SnPbZrTiO6 in Imm2, No. 44 was studied in DFT-PBEsol, where its orientationally averaged effective hole mass (harmonic average) equals 0.547 mₑ and its maximum zone-centre phonon frequency ω_max of the modelled cell equals 802.5 1/cm.
Cu at the Ni position (CuNi) in cobalt nickel boride (CoNiB2) in C2/m, No. 12 (on 1 of 6 sublattice sites) was studied in DFT-PBEsol, where its cell parameter a equals 7.238 angstrom, its length of lattice vector b equals 2.878 angstrom, its unit cell dimension c equals 5.963 angstrom, its mean distance between the dopant and its 7 nearest neighbours equals 2.178 angstrom and its volumetric strain based on volume per atom equals 0.729 %.